Calculated properties

Q: What does HSE06 give for rhombohedral PbCdF6 [R-3] ((0001) in-plane biaxial strain of +3%) (remark: doubtful: it relaxed to a cell whose proportions differ from the given one's by over 8%)?
A: The lowest zone-center optical phonon frequency (negative if imaginary) is 52.08 cm^-1.

Q: What does r2SCAN give for tetragonal PdBaGe3 [I4mm]?
A: The electronic density of states near the Fermi level (within about 0.2 eV) is 0.366 states/eV per atom, the direction-averaged Drude plasma frequency is 4.966 eV, the ωp (basal plane) is 5.407 eV, the Drude plasma energy ħω_p along the c axis is 3.940 eV, the directionally averaged resistivity–mean free path product is 16.50 10⁻¹⁶ Ω m² and the ρλ figure of merit for basal-plane transport is 14.66 10⁻¹⁶ Ω m².

Q: What does SevenNet-l3i5 (machine-learned potential) give for cubic PtMoHf2 [Fm-3m] (remark: without LO-TO splitting)?
A: The top zone-centre optical mode is 145 cm^-1.

Q: What does LDA give for K2Li2ZrTe4 [C222]?
A: The formation energy from the elements is -1.0 eV per atom.

Task: estimate the HSE06 result for orthorhombic GaZnTiIn [Pmmm].
Answer: electronic density of states near the Fermi level (within about 0.2 eV) 0.239 states/eV per atom, Fermi velocity averaged over the Fermi surface 8.144 10⁵ m/s, GH 60.88 GPa, aggregate Young's modulus Y (VRH) 152.2 GPa, Poisson's ratio (Hill) 0.250 and polycrystalline longitudinal sound velocity 4.989 km s⁻¹

Q: What does LDA give for orthorhombic ordered Mg0.5Zn0.5O [Pmmn]?
A: The V/N is 9 Å3/atom.

Task: estimate the rVV10 result for Hf2S3Te [P3m1].
Answer: incompressibility 35 GPa

Task: estimate the MS1 result for orthorhombic InGaNAs [Pmn2_1] ((001) in-plane biaxial strain of -2%).
Answer: V/N 19 Å3/atom

Task: estimate the r2SCAN result for Ge7Sn [Cm].
Answer: ρ 5.358 g/cm^3, average nearest-neighbor distance 2.475 angstrom, length of lattice vector a 13.58 angstrom, cell length b 4.093 angstrom, lattice constant c 7.103 angstrom and angle β between the conventional lattice vectors a and c 99.97 degrees

Task: estimate the GAM result for monoclinic Zn3Mg3S2Te3Se [Cm] (-1% strain applied along the [010] axis).
Answer: strain energy per atom 0.542 meV per atom and uniaxial stress σ (positive in tension) -0.564 GPa

Task: estimate the r2SCAN-L result for 1T-vanadium disulfide (uniaxial strain ∥ [11-20]: +2.4%, transverse dimensions constant).
Answer: net magnetic moment μ 0.3 Bohr magnetons per atom

Q: What does LDA give for orthorhombic PtMn2B2 [Cmmm]?
A: The electronic density of states near the Fermi level (within about 0.2 eV) is 0.785 states/eV per atom, the spin polarisation near the Fermi level is -26.97 % and the maximum local spin moment is 2.370 μ_B.

Q: What does MACE-MPA-0 (machine-learned potential) give for tetragonal Ni5Fe [P4/mmm]?
A: The incompressibility is 202 GPa.

Q: What does mTASK give for monoclinic Zn2CdRbCsO4 [Cm] (remark: doubtful)?
A: The directionally averaged hole effective mass (harmonic mean) is 1.964 m_0.

Q: What does PBEsol give for monoclinic CdZnSr2O2Se2 [Cm]?
A: The S-wave velocity of the polycrystalline material is 2.186 km s⁻¹ and the Debye temperature from elastic wave velocities is 260.7 K.

Q: What does r2SCAN give for trigonal Mn3Cd3Se4Te2 [P3m1] (remark: not the ground state)?
A: The V/N is 29 Å3/atom.

Q: What does PBEsol give for paratellurite (tellurium dioxide) (+2.4% strain applied along the [100] axis)?
A: The strain energy per atom is 0.751 meV per atom and the uniaxial stress σ (positive in tension) is 0.727 GPa.

Q: What does PET-OMat-S (machine-learned potential) give for triclinic Si3GeS4Se4 [P1]?
A: The S-wave velocity of the polycrystalline material is 2.085 km s⁻¹ and the Debye temperature from elastic wave velocities is 231.2 K.

Q: What does r2SCAN give for tetragonal Y2Sc3N5 [I4/mmm]?
A: The formation energy from the elements is -2.1 eV per atom.

Q: What does r2SCAN+rVV10 give for CsCl-type RhMn ((110) in-plane biaxial strain of +2.4%)?
A: The net magnetic moment μ is 2.1 Bohr magnetons per atom.

Q: What does SCAN give for tetragonal ordered TaW0.5Mo0.5 [P4mm]?
A: The electronic density of states near the Fermi level (within about 0.2 eV) is 0.581 states/eV per atom and the Fermi velocity averaged over the Fermi surface is 7.452 10⁵ m/s.

Task: estimate the PBEsol result for RbAgC2 [P4/mmm].
Answer: V/N 26 Å3/atom

Q: What does PET-MAD-S 1.6 (machine-learned potential) give for cubic IrCdAgH6 [F-43m]?
A: The lowest zone-center optical phonon frequency (negative if imaginary) is -139.4 cm^-1.

Task: estimate the HSE06 result for monoclinic HfMgF6 [C2/m] (lattice parameters set to MgTiF6 values).
Answer: calculated direct gap Eg,dir 10.07 eV